r²SCAN+rVV10 gives SiH2Cl2 on the fluorinated α-Al2O3 (1-102) face with 8.2 on-top F and 8.2 bridging F per square nanometre (associative (non-dissociative) adsorption at 0.82 nm⁻²) (remark: the surface is metastable, as it has a lower form) a Q_Bader(adsorbate), net of 0.03 e and a vacuum-level change caused by the adsorbate of -0.07 eV. rev-vdW-DF2 predicts that AlI3 on N(CH3)2-covered, Al-terminated Al3Ta(110) (N(CH3)2 coverage 3.6 nm⁻²) (cell cross-section 1.4 nm^2) (remark: the layer rearranges into a higher form than its reference, and a lower one may exist; it may split as it lands) has an adsorbate net charge from Bader charge analysis of -0.92 e, a Δφ on adsorption of 0.77 eV and a highest harmonic vibrational frequency of the adsorbate of 294 cm^-1. r²SCAN+rVV10 predicts that Ti(OMe)4 adsorbed on bare monoclinic HfO2(-111) (coverage 0.76 per nm², intact) has a Q_Bader(adsorbate), net of -0.13 e and a vacuum-level change caused by the adsorbate of -0.78 eV. r²SCAN+rVV10 gives Hf(NMe2)4 adsorbed on amorphous Ta2O5 with 4.7 OH per nm² (associative (non-dissociative) adsorption at 0.79 nm⁻²) (remark: one small patch, and a learned potential made the glass; the surface is metastable, as it has a lower form; at best metastable, as a reacted form is lower in r2SCAN+rVV10) a Q_Bader(adsorbate), net of 0.17 e and a vacuum-level change caused by the adsorbate of 0.02 eV. rev-vdW-DF2 predicts that CCCHCHCHCO/Ir(100) has an adsorbate net charge from Bader charge analysis of -1.06 e, a work function change upon adsorption at one adsorbate per 1.19 nm² of -0.69 eV and a highest harmonic vibrational frequency of the adsorbate of 3049 cm^-1. rev-vdW-DF2 predicts that CoH(PF3)4 adsorbed on (100)-oriented, Co/Si-terminated CoSi after prior adsorption of 3.8 I atoms per nm² (cell cross-section 1.56 nm^2) (remark: the search may have missed a lower arrangement of the layer) has an adsorbate net charge from Bader charge analysis of -0.12 e, a Δφ on adsorption of -0.15 eV and a highest harmonic vibrational frequency of the adsorbate of 1965 cm^-1. rev-vdW-DF2 gives CHCCHCHCHC adsorbed on N/Ti-terminated TiN(100) an adsorbate net charge from Bader charge analysis of -0.74 e, a work function change upon adsorption at one adsorbate per 1.07 nm² of 0.39 eV and a highest harmonic vibrational frequency of the adsorbate of 3140 cm^-1. rev-vdW-DF2 predicts that AlH(CH3)2 adsorbed on Al/Co-terminated CoAl(110) precovered with 3.3 CH2CHCH2 per nm² (0.91 nm² cell) has an adsorbate net charge from Bader charge analysis of 0.14 e, a Δφ on adsorption of 0.32 eV and a highest harmonic vibrational frequency of the adsorbate of 3063 cm^-1. rev-vdW-DF2 gives Si2H6 adsorbed at 2.9 CH2CHCH2 nm⁻² precoverage on the Ni-terminated δ-Ni2Si(100) surface (axes b<a<c) (cell cross-section 1.05 nm^2) (remark: the layer rearranges into a higher form than its reference, and a lower one may exist; it may split as it lands) an adsorbate net charge from Bader charge analysis of -0.10 e, a Δφ on adsorption of -0.01 eV and a highest harmonic vibrational frequency of the adsorbate of 2087 cm^-1. rev-vdW-DF2 predicts that Ru(CO)5 adsorbed on Ru(0001) with an O precoverage of 5.0 nm⁻² (cell cross-section 1.59 nm^2) (remark: a ligand is bound by another atom than usual; an adsorbed state may be short-lived) has an adsorbate net charge from Bader charge analysis of -1.18 e, a Δφ on adsorption of 0.22 eV and a highest harmonic vibrational frequency of the adsorbate of 2028 cm^-1. r²SCAN+rVV10 gives NiCp2 adsorbed on bare monoclinic ZrO2(-111) (associative (non-dissociative) adsorption at 0.75 nm⁻²) a Q_Bader(adsorbate), net of 0.06 e, a vacuum-level change caused by the adsorbate of -0.67 eV and a magnitude of the net Hirshfeld spin moment on the adsorbate of 1.94 μ_B. rev-vdW-DF2 predicts that RhCl(CO)2 on Rh(211) with 7.5 preadsorbed CO per nm² (cell cross-section 1.07 nm^2) has an adsorbate net charge from Bader charge analysis of -0.23 e, a Δφ on adsorption of 0.24 eV and a highest harmonic vibrational frequency of the adsorbate of 2035 cm^-1. rev-vdW-DF2 gives Sc(Me-amd)Cp2 adsorbed on Al/Sc-terminated Al3Sc(111) precovered with 15.3 Al per nm² (2.03 nm² cell, Me-amd: N,N'-dimethylacetamidinate) (remark: the surface itself rearranges; the layer rearranges into a higher form than its reference, and a lower one may exist) an adsorbate net charge from Bader charge analysis of -0.10 e, a Δφ on adsorption of -0.70 eV and a highest harmonic vibrational frequency of the adsorbate of 3154 cm^-1. rev-vdW-DF2 gives SiH2Cl2 adsorbed on the Si-terminated (011) surface of MnP-type RhSi (axes b < a < c) with 20.2 Rh per nm² adsorbed beforehand (cell cross-section 1.58 nm^2) (remark: an adsorbed state may be short-lived; it may split as it lands) an adsorbate net charge from Bader charge analysis of 0.07 e, a Δφ on adsorption of -0.61 eV and a highest harmonic vibrational frequency of the adsorbate of 2205 cm^-1. rev-vdW-DF2 predicts that SiH3Cl adsorbed on Ni/Si-terminated NiSi(111) precovered with 1.9 Me-amd per nm² (1.54 nm² cell, Me-amd: N,N'-dimethylacetamidinate) (remark: an adsorbed state may be short-lived; the search may have missed a lower arrangement of the layer) has an adsorbate net charge from Bader charge analysis of -0.07 e, a Δφ on adsorption of 0.08 eV and a highest harmonic vibrational frequency of the adsorbate of 2216 cm^-1. rev-vdW-DF2 predicts that HI on Mo(110) with 12.5 preadsorbed CO per nm² (cell cross-section 1.12 nm^2) has an adsorbate net charge from Bader charge analysis of 0.07 e, a Δφ on adsorption of -0.11 eV and a highest harmonic vibrational frequency of the adsorbate of 2228 cm^-1. r²SCAN+rVV10 gives Ta(NMe2)5 adsorbed on a free monolayer of WS2 (associative (non-dissociative) adsorption at 0.72 nm⁻²) a Q_Bader(adsorbate), net of 0.02 e and a vacuum-level change caused by the adsorbate of -0.39 eV. r²SCAN+rVV10 predicts that SiMe3Cl adsorbed on fluorinated bixbyite In2O3(111), with 10.1 F per nm² (associative (non-dissociative) adsorption at 0.56 nm⁻²) (remark: one of several forms of this termination; at best metastable, as a reacted form is lower in r2SCAN+rVV10) has a Q_Bader(adsorbate), net of 0.12 e and a vacuum-level change caused by the adsorbate of -0.74 eV. rev-vdW-DF2 predicts that chlorine adatom on Si-terminated PtSi(011) (lattice axes b < a < c) bearing 10.1 preadsorbed Si atoms per square nanometre (cell cross-section 1.58 nm^2) has an adsorbate net charge from Bader charge analysis of -0.74 e, a Δφ on adsorption of 0.23 eV and a highest harmonic vibrational frequency of the adsorbate of 314 cm^-1. rev-vdW-DF2 predicts that NiCl adsorbed on Al/Ni-terminated NiAl(110) precovered with 3.2 CH3CH(CH2)CH3 per nm² (0.94 nm² cell) has an adsorbate net charge from Bader charge analysis of -0.88 e, a Δφ on adsorption of 0.53 eV and a highest harmonic vibrational frequency of the adsorbate of 381 cm^-1. rev-vdW-DF2 predicts that MoF6 on Si-terminated tetragonal MoSi2(112) with 6.5 preadsorbed Cl atoms per nm² (cell cross-section 1.24 nm^2) (remark: the surface itself rearranges; the layer rearranges into a higher form than its reference, and a lower one may exist; may include a further rebuilding of the surface) has an adsorbate net charge from Bader charge analysis of -0.96 e, a Δφ on adsorption of 0.29 eV and a highest harmonic vibrational frequency of the adsorbate of 687 cm^-1. rev-vdW-DF2 predicts that SiH4 adsorbed on Si-terminated NiSi2(111) precovered with 15.6 Si per nm² (1.15 nm² cell) has an adsorbate net charge from Bader charge analysis of -0.03 e, a Δφ on adsorption of -0.06 eV and a highest harmonic vibrational frequency of the adsorbate of 2173 cm^-1. r²SCAN+rVV10 gives CO on a Ge(100)-(2×1) slab whose dimers each hold one SH and one H, with all SH on the same side of the row (associative (non-dissociative) adsorption at 0.78 nm⁻²) a Q_Bader(adsorbate), net of -0.03 e and a vacuum-level change caused by the adsorbate of 0.01 eV. rev-vdW-DF2 gives Ru(C6H6)(chd) adsorbed on Al-terminated RuAl(100) precovered with 4.3 C2H5 per nm² (1.61 nm² cell, chd: 1,3-cyclohexadiene) an adsorbate net charge from Bader charge analysis of -0.02 e, a Δφ on adsorption of -0.16 eV and a highest harmonic vibrational frequency of the adsorbate of 3099 cm^-1. rev-vdW-DF2 gives CuCl adsorbed on Al-terminated θ-CuAl2(001) precovered with 6.2 C2H5 per nm² (1.46 nm² cell) (remark: the surface itself rearranges; the layer has a lower arrangement that the search missed) an adsorbate net charge from Bader charge analysis of -0.96 e, a Δφ on adsorption of 0.07 eV and a highest harmonic vibrational frequency of the adsorbate of 265 cm^-1. rev-vdW-DF2 gives Ti(N(CH3)2)2Cl2 adsorbed on Al-terminated γ-TiAl(110) precovered with 7.3 Cl per nm² (cell cross-section 1.37 nm^2) (remark: the surface itself rearranges; the layer rearranges into a lower form than its reference; the layer has a lower arrangement that the search missed; the search may have missed a lower arrangement of the layer; may include a further rebuilding of the surface; the layer is metastable) an adsorbate net charge from Bader charge analysis of -0.04 e, a Δφ on adsorption of -0.80 eV and a highest harmonic vibrational frequency of the adsorbate of 3038 cm^-1. rev-vdW-DF2 predicts that Ti(N(CH3)2)2Cl adsorbed on Al-terminated Al3Ti(110) precovered with 8.6 C per nm² (cell cross-section 1.4 nm^2) (remark: the surface itself rearranges; the layer rearranges into a higher form than its reference, and a lower one may exist; an adsorbed state may be short-lived; the layer has a lower arrangement that the search missed; may include a further rebuilding of the surface) has an adsorbate net charge from Bader charge analysis of -0.83 e, a Δφ on adsorption of -0.52 eV and a highest harmonic vibrational frequency of the adsorbate of 3001 cm^-1. r²SCAN+rVV10 predicts that MeOH adsorbed on GaN(10-10), with one F on each top Ga and one H on each top N (associative (non-dissociative) adsorption at 1.01 nm⁻²) has a Q_Bader(adsorbate), net of 0.04 e and a vacuum-level change caused by the adsorbate of -0.63 eV. r²SCAN+rVV10 predicts that AsH3 precursor or reactant on a fluorinated hexagonal wurtzite ZnO(10-10) surface with 11.9 fluorine atoms per nm² (associative (non-dissociative) adsorption at 0.75 nm⁻²) (remark: the surface is metastable, as it has a lower form) has a Q_Bader(adsorbate), net of 0.19 e and a vacuum-level change caused by the adsorbate of -0.44 eV. rev-vdW-DF2 predicts that Hf(CpH)CpCl adsorbed on Hf/N-terminated HfN(100) has an adsorbate net charge from Bader charge analysis of -0.62 e, a work function change upon adsorption at one adsorbate per 1.54 nm² of 0.21 eV and a highest harmonic vibrational frequency of the adsorbate of 3155 cm^-1. rev-vdW-DF2 gives Al(CH3CH(CH2)CH3)Cl adsorbed on Al-terminated D023-ZrAl3(110) an adsorbate net charge from Bader charge analysis of -0.59 e, a work function change upon adsorption at one adsorbate per 1.47 nm² of 0.00 eV and a highest harmonic vibrational frequency of the adsorbate of 2999 cm^-1. rev-vdW-DF2 predicts that WF6 on silicon-terminated tetragonal WSi2(112) with a pre-existing N(CH3)2 coverage of 3.2 per nm² (cell cross-section 1.24 nm^2) has an adsorbate net charge from Bader charge analysis of -1.48 e, a Δφ on adsorption of 0.67 eV and a highest harmonic vibrational frequency of the adsorbate of 655 cm^-1.